First-principles data

| Compound | Symmetry | Method | Remark | Aggregate shear-wave velocity VS [km/s] | ΘD (elastic) [K] |
|---|---|---|---|---|---|
| manganese beryllium telluride MnBeTe2 | Cm | r²SCAN | not the ground state | 2.126 | 235.7 |
| AgLiCdSiSeS3 | P1 | PET-OMAD-S+D3(BJ) (machine-learned potential) | - | 1.983 | 242.1 |
| zinc indium gallium germanide Zn4In4Ga3Ge | P1 | SevenNet-l3i5 (machine-learned potential) | - | 1.083 | 133.1 |
| Cd3Al2GaBi3Te3 | Cm | GGA-PBEsol | - | 1.716 | 178.2 |
| Al6SO2Se6 | Imm2 | MACE-MPA-0 (machine-learned potential) | - | 2.618 | 298.6 |
| V3Mn2ReCo3Pt3 | P-1 | MACE-MPA-0 (machine-learned potential) | - | 3.044 | 426.4 |
| Ti6Ru4CuRh intermetallic | I4/mmm | SevenNet-0 (machine-learned potential) | - | 2.135 | 293.7 |
| calcium aluminum gallium oxide Ca4Al3GaO10 | Cm | MACE-MPA-0+D3(BJ) (machine-learned potential) | - | 4.569 | 670.4 |
| Mn3Ir3Co3Pb2Si | Imm2 | MACE-MPA-0 (machine-learned potential) | doubtful: it relaxed to a cell whose proportions differ from the given one's by over 8% | 2.029 | 277.6 |
| Mg2Y2Ag3Au intermetallic | I4mm | MACE-MPA-0 (machine-learned potential) | - | 1.858 | 223.1 |
| Hf5ZrCo2 | Cm | SevenNet-l3i5 (machine-learned potential) | - | 1.412 | 177.4 |
| MgZn3Si4N8 | C2 | PET-OMat-S+D3(BJ) (machine-learned potential) | - | 5.040 | 765.0 |